Simulation summary

triclinic Rh3PtRu8 (space group No. 2) (middle pair) was studied in TM, where its density of states within about 0.4 eV of the Fermi level equals 1.021 states/eV per atom.